Computed values

r2SCAN run on orthorhombic Mo₃ReSn₄W₄ (Amm2) finished: average distance from Re to its 13 nearest neighbors = 2.923 Å
r2SCAN run on orthorhombic MoRe₃Sn₄W₄ (Amm2) finished: average distance from Re to its 13 nearest neighbors = 2.913 Å